DFT results

Q: What does HSE give for CaGeBr6 (Fm-3m)?
A: The crystal density is 3.163 g/cc, the mean nearest-neighbour distance is 2.528 angstrom, the length of lattice vector a is 10.75 angstrom and the mean distance between the calcium site and the 6 closest atoms is 2.903 angstrom.

Q: What does LDA give for Cd4GeO8Si (P2/m, monoclinic) (biaxially strained by +1.6% in the (010) plane)?
A: The effective mass of electrons is 0.16 mₑ.

Task: estimate the OFR2 result for B4InSb5 (Imm2, orthorhombic).
Answer: average DOS within approximately ±0.2 eV of the Fermi level 0.084 states/eV per atom

Task: estimate the CAM-B3LYP+SOC result for Br2C4F6Te (C2/c, monoclinic) (pressure: 4.5 GPa).
Answer: theoretical band-gap energy 6.0 eV

Task: estimate the r2SCAN+D3(BJ) result for Pt2S2Se4Sn (P3m1, trigonal) (+1.2% [1-100] uniaxial strain).
Answer: average Poisson strain -0.497 %

Q: What does TPSS give for VCl3 (vanadium(III) chloride) (R-3, rhombohedral)?
A: The magnetic moment is 0.5 Bohr magnetons per atom.

Q: What does GGA-PBEsol give for Cl6RhSr (R-3m, rhombohedral)?
A: The elastic constant C44 is 16.49 GPa and the largest local magnetic moment (spin contribution) is 0.526 μB.

Task: estimate the rev-vdW-DF2 result for HfS4Ti (C2/m, monoclinic) (remark: doubtful: the gap is so narrow that the bands may be inverted).
Answer: effective mass of electrons 0.45 mₑ

Q: What does r2SCAN+D3(BJ) give for AsCl3 (arsenic trichloride) (R-3, rhombohedral) (pressure: 3 GPa) (remark: without LO-TO splitting)?
A: The highest phonon wavenumber at q = 0 (without LO–TO splitting) is 390 1/cm.

Task: estimate the r²SCAN result for MoRu2Si3Zr3 (Amm2, orthorhombic).
Answer: average volume per atom 16 Å³ per atom

Q: What does PET-OMat-S (machine-learned potential) give for CoNi7 (P-6m2, hexagonal)?
A: The average volume per atom is 11 Å³ per atom.

Q: What does PET-OMat-S (machine-learned potential) give for Co3PdV2 (C2, monoclinic)?
A: The minimum optical phonon frequency ω_min at the Γ point (imaginary modes negative) is 60.05 1/cm.

Q: What does AM05 give for Li3PO4 (lithium phosphate) (I-42m, tetragonal)?
A: The effective mass of electrons is 0.63 mₑ.

Task: estimate the SevenNet-0 (machine-learned potential) result for Co2ReSi (Fm-3m, cubic).
Answer: minimum optical phonon frequency ω_min at the Γ point (imaginary modes negative) 126.5 1/cm

Task: estimate the HSE result for InSnTi6 (Pmm2, orthorhombic).
Answer: average DOS within approximately ±0.2 eV of the Fermi level 0.530 states/eV per atom

Task: estimate the PET-OMat-S (machine-learned potential) result for La2AgAuGa4 (Amm2).
Answer: formation energy -0.6 eV per atom

Q: What does WC give for Mg4Sr3Y (P4/mmm, tetragonal)?
A: The average DOS within approximately ±0.2 eV of the Fermi level is 0.929 states/eV per atom, the shear modulus (VRH average) is 16.12 GPa, the VRH Young's modulus is 40.08 GPa, the elastic constant C11 is 36.52 GPa, the elastic constant C12 is 21.09 GPa and the elastic constant C13 is 20.07 GPa.

Task: estimate the HISS result for NbP2 (niobium diphosphide) (C2/m, monoclinic) (biaxially strained by -1% in the (010) plane).
Answer: energy relative to the unstrained structure 5.459 meV/atom and half-trace of the in-plane stress tensor (compression negative) -5.716 GPa

Q: What does PET-OMat-S (machine-learned potential) give for AlGaPd2Zn4 (P-6m2, hexagonal)?
A: The shear modulus (VRH average) is 39.82 GPa, the VRH Young's modulus is 105.8 GPa, the elastic constant C11 is 180.0 GPa, the elastic constant C12 is 90.24 GPa, the elastic constant C13 is 53.17 GPa and the elastic constant C33 is 173.5 GPa.

Task: estimate the PBEsol+DMFT result for Pb2CoWO6 (lead cobalt tungstate) (C2/m, monoclinic).
Answer: long-time d-shell moment in the paramagnet (maximum over sites) 2.841 μB and max. d-shell μ_inst 2.876 μB

Task: estimate the GGA-PBEsol result for tetragonal CsO2 (I4/mmm) (-1.2% biaxial strain in the (001) plane).
Answer: minimum optical phonon frequency ω_min at the Γ point (imaginary modes negative) 142.0 1/cm

Q: What does HSE06+D3(BJ) give for C6H2Br4 (P21/c, monoclinic)?
A: The theoretical minimum direct band gap is 4.468 eV.

Task: estimate the BEEF-vdW result for Co2Mg3Y2 (Cmmm, orthorhombic).
Answer: average DOS within approximately ±0.2 eV of the Fermi level 0.760 states/eV per atom

Q: What does r²SCAN give for CaO6SeZr (P312, trigonal) (remark: doubtful)?
A: The hole conductivity effective mass (directional harmonic mean) is 5.715 mₑ.

Task: estimate the r²SCAN result for Au2O4Zn (Fd-3m, cubic).
Answer: average volume per atom 13 Å³ per atom

Q: What does rVV10 give for 1T-silicon ditelluride (+1.2% [1-100] uniaxial strain)?
A: The average DOS within approximately ±0.2 eV of the Fermi level is 0.533 states/eV per atom, the mean magnitude of the group velocity on the Fermi surface is 4.785 10⁵ m/s, the energy relative to the unstrained structure is 0.802 meV/atom and the uniaxial stress σ (positive in tension) is 0.583 GPa.

Task: estimate the HSE12+SOC result for Au2Cu3Ga2Ni (Amm2, orthorhombic) (using the Au2Cu3NiSn2 cell parameters).
Answer: theoretical band-gap energy 0.0 eV

Task: estimate the r²SCAN result for Ge2HfRu4Si2Zr2 (Immm, orthorhombic).
Answer: crystal density 9.159 g/cc, mean nearest-neighbour distance 2.535 angstrom, length of lattice vector a 3.849 angstrom, cell parameter along the b axis 6.872 angstrom, unit cell dimension c 13.25 angstrom and mean distance between the ruthenium site and the 10 closest atoms 2.699 angstrom

Q: What does GGA-PBEsol give for NNbO2Pb (P4/mmm, tetragonal) (pressure: 6 GPa)?
A: The average volume per atom is 13 Å³ per atom.

Task: estimate the HSE06+BSE result for N8Si5Sn (F-43m, cubic).
Answer: refractive index at 589 nm including excitonic effects 2.355

Task: estimate the PET-OMat-S (machine-learned potential) result for ScInAl2N4 (P3m1) (-2% uniaxial strain along [0001]).
Answer: average volume per atom 13 Å³ per atom

Q: What does PBEsol+DMFT give for BaCaRu2O6 (Pmn21)?
A: The long-time d-shell moment in the paramagnet (maximum over sites) is 1.189 μB, the max. d-shell μ_inst is 1.851 μB and the m*/m_band is 2.477.